DFT-r2SCAN gives WCr2PtC (P4/mmm) a lattice constant a of 3.943 Å, a lattice constant c of 4.077 Å, a density of 12.96 g/cm³, a mean distance to the nearest neighbour of 2.148 Å, a shortest distance from C to its first shell of neighbours of 1.972 Å and a longest distance from C to its first shell of neighbours of 2.038 Å.
DFT (LDA) predicts that Sc$_{4}$In$_{3}$Te (Cmmm) has a density of states within about 0.2 eV of the Fermi level of 0.720 states/eV per atom.
DFT-r2SCAN predicts that Cr$_{5}$Co (Cmmm) (remark: doubtful) has a volume of 12 Å³/atom.
MS-PBEl gives LaMnTiSi$_{2}$ (I$\bar{4}$m2) (remark: doubtful) a density of states within about 0.2 eV of the Fermi level of 0.591 states/eV per atom, a spin polarisation near the Fermi level of -48.11 % and a largest spin moment on one atom of 2.809 μB.
DFT-HSE06 gives SrAu$_{2}$GeS$_{2}$Se$_{2}$ (C2) a volume of 27 Å³/atom.
DFT-r2SCAN gives LiIn$_{5}$S$_{4}$Se$_{4}$ (P$\bar{4}$2m) (-2% uniaxial deformation along [110]) a mean electron effective mass of 0.19 m_e.
DFT (LDA) predicts that Ti$_{3}$Ga$_{3}$Al$_{2}$ (Pmmm) has a volume of 15 Å³/atom.
BEEF-vdW predicts that Sr$_{2}$AlNbO$_{6}$ (Fm$\bar{3}$m) (+2.25% biaxial strain parallel to (111)) has a calculated smallest direct gap of 2.990 eV.